Computed values

* UPt3(10-10) surface (space group P63/mmc), film 9.8 angstroms in thickness: optB86b-vdW+SOC DOS within ~0.2 eV of E_F 1.702 states/eV per atom, maximum site-projected spin moment 1.089 μ_B, maximum absolute m_orb over all atomic sites 1.702 μ_B
* Zr2Ni2In(110) surface (space group Cmmm), film 11.3 angstroms in thickness: LDA theoretical E_g 0.00 eV